* NiPdAu2 [P4/mmm]: r²SCAN electronic density of states at the Fermi level N(EF) 0.69 per eV per atom
* Sc5GeTe5 [C2/m, No. 12]: r2SCAN+rVV10 bulk resistivity times mean free path along the axis where the product is largest 44.5 ×10⁻¹⁶ Ω m²
* TlAgTcCl6 [P-31c, No. 163]: r2SCAN+rVV10 occupied Tc 4d band centre relative to the VBM -3.35 eV, chlorine 3p occupation number per atom 5.4, occupied Cl 3p band centre relative to the VBM -2.86 eV
* CuNiAlF6 [P-31c, No. 163]: r2SCAN+U me* (DOS) 38 m_e, effective density of states for electrons at T = 300 K 5.8e+21 cm⁻³, energy distance to the next-lowest conduction band with the same spin orientation 0.00 eV, hole effective mass 27 m_e, density-of-states mass md* for holes 39 m_e, effective DOS Nv (T = 300 K) 6e+21 cm⁻³